Computed values

We ran GGA-PBEsol on MgZnO2 (P-4m2) and found that its bulk modulus B_0 is 133 GPa.
When Cu5FeNiPt (Amm2) is calculated with EAM (force field), the bulk modulus B_0 is 137 GPa.
When ordered Sn0.5Si0.5HfO4 (Imm2) is calculated with GGA-PBE, the bulk modulus B_0 is 198 GPa.
When AuIn2Ni (C2/m) is calculated with PET-OMat-S (machine-learned potential), the bulk modulus B_0 is 88 GPa.